Crystal  Symmetry  experimental value  Functional  Remark  Formation energy [eV per atom]
tetragonal Ga₂Ir₃Fe  #123  -  PET-OMat-S (machine-learned potential)  -  -0.26
monoclinic Sn₅Ga₂Ti₄Ge  #8  -  r²SCAN  -  -0.25
monoclinic SnPb₂CaTe₄  #10  -  SCAN  doubtful: it includes the strain energy of another functional's geometry  -0.68
monoclinic Pb₇BaSi₄O₁₆  #6  -  MACE-MPA-0 (machine-learned potential)  -  -2.15
monoclinic Al₈Pt₂RhCo₃  #8  -  LDA  doubtful: it includes the strain energy of another functional's geometry  -0.75
cubic RuSr₂H₆  #225  -  rVV10  doubtful: it includes the strain energy of another functional's geometry  -0.61
RhAuGa3  C2/m  -  PBEsol  -  -0.34
monoclinic In₄Au₄Cu₃Co  #10  -  r²SCAN  -  -0.06
monoclinic Zn₂HgCdTe₃Se  #6  -  GAM  -  -0.29
β-MoMgO₄  -  formation enthalpy -329.9 kcal/mol (298 K)  r²SCAN  -  -2.54
orthorhombic Pd₆Sc₃InLuY  #44  -  PET-MAD-S 1.6 (machine-learned potential)  -  -0.89
monoclinic SnSi₇GeC  #8  -  MACE-MPA-0 (machine-learned potential)  -  0.20
tetragonal NiK₂Cl₅  #107  -  LDA  -  -1.44
triclinic Ga₃AlS₂Se₄  #1  -  r²SCAN  -  -0.82
BaMoO4  P21/m  BaMoO4 (I41/a): formation enthalpy -373.8 kcal/mol, or -2.702 eV/atom (298 K)  PBEsol  -  -2.55
monoclinic ordered Mg₀.₅Zn₀.₅S  #8  -  SevenNet-0 (machine-learned potential)  -  -1.10